La₂Ir₃ZnP₄ [P4̄m2] was studied in r²SCAN, where its per-atom electron population of the occupied La(5d) states equals 2.4, its La 5d-band center vs. E_F (occupied states) equals -3.29 eV, its per-atom electron population of the occupied La(4f) states equals 0.2, its La 4f-band center vs. E_F (occupied states) equals -2.03 eV, its per-atom electron population of the occupied Ir(5d) states equals 8.0 and its Ir 5d-band center vs. E_F (occupied states) equals -3.36 eV.
Y₂IrPtIn₄ [Amm2] was studied in r²SCAN, where its CIE 1976 lightness equals 77, its colour parameter a* equals 1, its CIELAB yellow-blue coordinate b* equals 2 and its CIELAB chroma C* equals 2.
C₁₀H₁₁Br₃N₄NiO [P1̄] was studied in r²SCAN+rVV10, where its onset of opposite-spin states below the top of the valence band equals 0.40 eV and its energy of the other spin channel's band edge above the conduction band minimum equals 0.01 eV.
Within r²SCAN+rVV10 shifted to the HSE06 gap, C₁₀H₁₆O₅ [P2₁] is found to have a refractive index n for 589 nm light polarised at 20° to the c axis of 1.60, a 589 nm refractive index along an indicatrix axis inclined at 21° to a of 1.66 and a n_b(589 nm) of 1.66.
Within r²SCAN, Nd₂Co₃Al₉ [Cmcm] is found to have a worst-axis ρ_0λ of 44.8 ×10⁻¹⁶ Ω m².
Within r²SCAN+rVV10, SrCaCdAs2 [Cmc21] is found to have an electron effective mass of 0.18 mₑ.
La₃GeN [P4/mbm] was studied in r²SCAN+rVV10, where its imaginary part of the interband dielectric function at 0.5 eV equals 26, its imaginary part of the interband dielectric function at 0.75 eV equals 23, its imaginary part of the interband dielectric function at 1 eV equals 16, its imaginary part of the interband dielectric function at 1.25 eV equals 16, its imaginary part of the interband dielectric function at 1.5 eV equals 16 and its imaginary part of the interband dielectric function at 2 eV equals 13.
PaHS₂ [R3m] was studied in r²SCAN+rVV10, where its effective mass of holes in the a–b plane equals 5.8 mₑ and its hole eff. mass (c direction) equals 0.51 mₑ.
Within r²SCAN+U, Sr₃CoMn₂O₉ [C2/m] is found to have a worst-axis ρ_0λ of 44.1 ×10⁻¹⁶ Ω m² and a transport spin polarisation of -100 %.
Within r²SCAN shifted to the HSE06 gap, Cs2NaIrH6 [P-3m1] is found to have a direct absorption edge (α = 1 μm⁻¹) of 4.42 eV, a calculated absorption threshold measured from the band-gap energy of 0.54 eV, a direct absorption edge (α = 10 μm⁻¹) of 5.27 eV, a direct contribution to the absorption coefficient at 589 nm of 0.00 per μm and an ideal PCE at 0.5 μm absorber thickness (direct transitions only) of 0.0 %.
Within r²SCAN, Pd₃Au₃In₂ [Pmmm] is found to have an elastic shear modulus of 33.9 GPa, an E of 94.6 GPa, a ν of 0.39, a density of 13.9 g/cm^3, a bulk modulus −V(∂P/∂V) of 148 GPa and a universal elastic anisotropy index of 0.43.
CrPa₈S₁₇ [C2/m] was studied in r²SCAN, where its worst-axis ρ_0λ equals 271 ×10⁻¹⁶ Ω m² and its transport spin polarisation equals 100 %.